First-principles data

compound	space group	case	theory	remark	result
amorphous Al2O3 with 7.2 OH/nm²	-	MoOF4 adsorbed on a full inhibitor layer of acetic acid (bound by AcOH + OH* → C2H3O2* + H2O; 5.4 per nm²), less one molecule per cell,, 1.11 nm² cell	r²SCAN+rVV10	not checked against measurements; a better pose may have been missed; includes a rearrangement of the surface; one patch of a glass that a learned potential made; the reference layer relaxed to a lower form; the slab has a lower form	molecular adsorption energy (negative if bound) -1.04 eV
gas-phase fragmentation of the AsH(NH2)⁻ anion to As(NH2)⁻ and atomic hydrogen	-	-	ωB97M-V//ωB97X-D3(BJ)	not checked against measurements	dissociation energy at 0 K 2.96 eV
Gd-doped wurtzite GaN with Gd on 41.7% of cation sites	-	stress-free, one quasi-random Ga28Gd20N48 cell	DFT-r2SCAN	the same calculation in r2SCAN+rVV10 missed its lab check	optical permittivity perpendicular to c 6.38; optical permittivity along c 6.37
the reaction Si3H8* → SiH3SiHSiH3* + H* on Si-terminated TiSi(210) (axes b < c < a)	-	-	r²SCAN+rVV10//rev-vdW-DF2	the same calculation in rev-vdW-DF2 missed its lab check; an adsorbate has partly split; it probably has a faster way to split	activation barrier from the adsorbed reactant 0.60 eV
gas-phase dissociative electron attachment e⁻ + pyrrole → C4H4N⁻ (SMILES C1=C[N]C=C1) + H	-	-	ωB97M-V//ωB97X-D3(BJ)	not checked against measurements	thermochemical threshold energy at 0 K 1.94 eV
anosovite-type tantalum(V) nitride	-	Ti interstitial defect (Ti_i)	DFT-r2SCAN	the spin is unsure; a lower state may be missing	local moment on the Ti atom (charge +2, in its PAW sphere) 1.10 μB; local moment on the Ti atom (charge +1, in its PAW sphere) 0.59 μB
wurtzite gallium nitride	P63mc, No. 186	F interstitial defect complexed with an O atom occupying a N lattice site (F_i–O_N), charge 0, atom: O with 3 Ga at 1.86 to 1.96 Å and 1 F at 2.22 Å, part of the defect	HSE06 ΔSCF on r²SCAN geometries	such values missed their lab check	core-level O 1s binding-energy shift (relative to O on N's site at charge +1) -1.52 eV
self-trapped-hole peroxide state (q = +2) in amorphous InGaZnO4 quenched at 3 K/ps	-	on atoms within a few Å of an O site at the top of the valence band, originally bonded to Zn at 1.89 Å, Zn at 1.94 Å, Zn at 1.99 Å, Zn at 2.10 Å, Fermi level at the conduction band minimum, against the perfect film	DFT-HSE06	a learned potential made the glass; not checked against measurements, and a related check on crystals missed; one site in one model	formation energy (charge +2) 2.89 eV
clean (110) surface of RuAl	-	reacted Ru(EtCp)2 (split into C14H17Ru (on Al and Ru) and H (on Ru)), coverage 1.00 per nm²	r²SCAN on r²SCAN+rVV10 geometries	other products may be lower	work function with the adsorbate 3.24 eV
ZrO2(001) thin-film capacitor (monoclinic P21/c phase, Ru(0001) electrodes, short-circuited)	-	8 cation planes thick, clamped to the polar phase's lattice, twofold axis a along the polar phase's long axis, hcp Ru strained to fit the film, abrupt single-domain model	LDA on r²SCAN+rVV10 geometries	the same calculation in HSE06 missed its lab check; the electrode is strained by up to 5.5%	electron barrier (mean of both interfaces) 0.88 eV; hole barrier (mean of both interfaces) 2.73 eV
aqueous [TeCl3(OH)(H2O)]	-	distorted square pyramidal, singlet	B3LYP-D4/C-PCM with no outer waters	-	shortest bond length from Te to Cl 2.436 Å; longest bond length from Te to Cl 2.555 Å; bond length from Te to hydroxide 1.958 Å; bond length from Te to water 2.478 Å
zinc-blende SiGe	-	Hg atom occupying a Si lattice site (Hg_Si), an ordered alloy, net spin 2 μB at charge 0 and 1 μB at charge -1	DD-r²SCAN	the spin is unsure; such values missed their lab check	relaxation energy (charge 0, from the geometry of charge -1) 0.07 eV; Huang Rhys factor (charge 0, from the geometry of charge -1) 6.0; effective phonon energy (charge 0, along the 0/-1 configuration coordinate) 12 meV; relaxation energy (charge -1, from the geometry of charge 0) 0.10 eV; Huang Rhys factor (charge -1, from the geometry of charge 0) 6.7; effective phonon energy (charge -1, along the 0/-1 configuration coordinate) 15 meV